compound & symmetry & system & method & remark & result & lab value \\
\hline
2H-WSSe & - & - & PBE+D3(BJ) & - & directional harmonic mean hole mass ⟨1/m_h*⟩⁻¹ 0.712 mₑ & - \\
BaSnO3 & #155 & - & GGA-PBE & - & crystallographic density D_x 6.113 g/cc; ⟨d_NN⟩ 2.216 angstrom; unit-cell parameter a 6.224 angstrom; unit cell dimension c 14.77 angstrom; mean distance between the barium site and the 6 closest atoms 2.735 angstrom & BaSnO3 (Pm-3m): density = 7.23 g/cm³ (calculated from lattice parameter) \\
BePbAs2 & R3m & -2.4% uniaxial strain along [11-20] & PW91 & - & density of states within about 0.2 eV of the Fermi energy 0.134 states/eV per atom & - \\
GeSi7 & Pm & -2.4% uniaxial strain along [001] & r²SCAN & - & average volume per atom 20.1 Å³ per atom & - \\
BrF3 & #36 & - & rev-vdW-DF2 & - & electron band mass 1.46 mₑ & - \\
TlBr & Pm-3m & on the lattice of TlCl & GGA-PBE & - & directional harmonic mean hole mass ⟨1/m_h*⟩⁻¹ 0.311 mₑ & unstrained TlBr (cubic, Pm-3m): hole mass = 0.7 m_e (polaron) \\
HfIr2NiSi4 & #6 & -0.8% equibiaxial strain in (010) & PET-MAD-S 1.6 (machine-learned potential) & - & average volume per atom 14.4 Å³ per atom & - \\
HfZrTaO6 & #156 & under +1.12% shear between [11-20] and [0001] & GGA-PBE & - & ⟨d_NN⟩ 2.174 angstrom; shortest Hf nearest-neighbour distance 2.184 angstrom; longest Hf bond length in the first coordination shell 2.211 angstrom & - \\
rutile GeO2 & P42/mnm & +2% uniaxial strain along [001] & PET-OMat-S+D3(BJ) (machine-learned potential) & without LO-TO splitting & highest-frequency Γ mode without LO–TO splitting 794 cm-1 & unstrained GeO2 (rutile, P42/mnm): highest zone-centre phonon = 870 cm⁻¹ (B2g Raman) \\
corundum V2O3 & R-3c & - & r²SCAN & doubtful: it includes the strain energy of another functional's geometry & E_f -2.52 eV/atom & formation enthalpy = -1219 kJ/mol (298 K) \\
Ru3Ir5 & #38 & +2.4% equibiaxial strain in (001) & PET-OMat-S (machine-learned potential) & - & energy relative to the unstrained structure 29.42 meV per atom; mean in-plane stress (negative in compression) 13.30 GPa & - \\
Tm8NiTl3 & #186 & - & GGA-PBE & - & average volume per atom 26.4 Å³ per atom & - \\
SnBr4 & #215 & - & DFT-LDA & - & incompressibility 11 GPa & - \\
CoCl2 & - & nanosheet, ε_biax = +2.4% in plane & r²SCAN & - & theoretical electronic band gap 1.65 eV & - \\
Ta2VN3 & #174 & - & MACE-MPA-0 (machine-learned potential) & - & E_f -0.92 eV/atom & - \\
ZnIn2S4 & - & nanosheet, ε_biax = +1.2% in plane & GGA-PBE & - & minimum optical phonon frequency ω_min at the Γ point (imaginary modes negative) 21.40 cm-1 & - \\
Ba2SrTi3O9 & #65 & - & GGA-PBEsol & - & average volume per atom 12.3 Å³ per atom & - \\
tetragonal BaTiO3 & #99 & under uniaxial strain of -2% in the [100] direction & r²SCAN & - & energy relative to the unstrained structure 3.696 meV per atom; σ_uniaxial (tensile > 0) -4.536 GPa & - \\
GeZn2PSb & #99 & - & LAK & - & density of states within about 0.2 eV of the Fermi energy 0.312 states/eV per atom & - \\
In3BP4 & P-43m & at 1.5 GPa & GGA-PBEsol & - & average volume per atom 20.8 Å³ per atom & - \\
Sb2SeTe2 & - & sheet, +0.5% uniaxial strain along a shortest lattice vector & GGA-PBEsol & - & ⟨d_NN⟩ 2.934 angstrom; vertical height h between the lowest and highest atoms 7.212 angstrom; shortest Sb nearest-neighbour distance 2.799 angstrom; longest Sb bond length in the first coordination shell 3.134 angstrom; in-plane transverse strain -0.157 % & - \\
BiAlO3 & #99 & at p = 2 GPa & r2SCAN+rVV10 & - & theoretical electronic band gap 2.28 eV & - \\
Cr3Fe3Sn2 & #187 & - & PET-OMat-S (machine-learned potential) & - & minimum optical phonon frequency ω_min at the Γ point (imaginary modes negative) 88.93 cm-1 & - \\
MgScS2I & #119 & -0.75% equibiaxial strain in (001) & GGA-PBEsol & - & average volume per atom 26.0 Å³ per atom & - \\
GeSi2O6 & #21 & -1% equibiaxial strain in (100) & PET-OMat-S (machine-learned potential) & - & average volume per atom 14.7 Å³ per atom & - \\
Fe7PtPd6 & #123 & - & MS2 & - & magnetic moment per atom 1.68 μB per atom & - \\
zincblende MgTe & - & - & r²SCAN & without LO-TO splitting & highest-frequency Γ mode without LO–TO splitting 239 cm-1 & MgTe (phase not stated): zone-centre TO phonon = 235 cm⁻¹ (300 K, Raman spectroscopy) \\
Ba2ZrTiO6 & #123 & under uniaxial strain of +2% in the [001] direction & r²SCAN & - & mean lateral strain ε_lat -0.445 % & - \\
InGaAl2O6 & R3 & -3.6% biaxial strain in the (0001) plane, other dimensions held & GGA-PBEsol & - & theoretical electronic band gap 3.50 eV & - \\
Cu2CdSnO4 & #12 & -1.5% equibiaxial strain in (001) & MACE-MPA-0 (machine-learned potential) & - & average volume per atom 14.5 Å³ per atom & - \\
Cd2STe & #8 & +3% biaxial strain in (010), no Poisson relaxation & optB88-vdW & - & theoretical electronic band gap 0.00 eV & - \\
ZnSn2GeO4 & #8 & - & HSE06@PBE & - & theoretical smallest valence-to-conduction band gap at the same k-point 2.756 eV & - \\